AM05 predicts that TiVSi [P4/nmm] has a DOS near E$_F$ (about ±0.2 eV) of 0.514 states/eV per atom.
rev-vdW-DF2 gives HfAuAl [P-6m2] a DOS near E$_F$ (about ±0.2 eV) of 0.496 states/eV per atom and a ⟨v$_F$⟩ of 4.982 10⁵ m/s.
r2SCAN predicts that SnRh$_3$ [Pm-3m] has a DOS near E$_F$ (about ±0.2 eV) of 0.926 states/eV per atom, a ⟨v$_F$⟩ of 3.530 10⁵ m/s, a direction-averaged Drude plasma frequency of 4.965 eV and a (ρλ)_avg over directions of 8.751 10⁻¹⁶ Ω m².
HSE06 predicts that Zn$_3$Li$_2$ [P-3m1] has a DOS near E$_F$ (about ±0.2 eV) of 0.364 states/eV per atom.
LDA gives LuCuSi [P63mc] a DOS near E$_F$ (about ±0.2 eV) of 0.177 states/eV per atom.
HSE06 gives Pb$_4$PtPd$_3$ [Pm] a DOS near E$_F$ (about ±0.2 eV) of 0.285 states/eV per atom.
PBEsol predicts that ZnAg$_2$ [Fmmm] has a DOS near E$_F$ (about ±0.2 eV) of 0.270 states/eV per atom and a ⟨v$_F$⟩ of 11.44 10⁵ m/s.
HSE06 predicts that PdPtCo$_2$Si$_2$ [P4mm] (+1.5% uniaxial deformation along [110]) has a DOS near E$_F$ (about ±0.2 eV) of 0.351 states/eV per atom, a strain-induced change in total energy of 2.296 meV/atom and a longitudinal stress in uniaxial tension (+) or compression (−) of 3.958 GPa.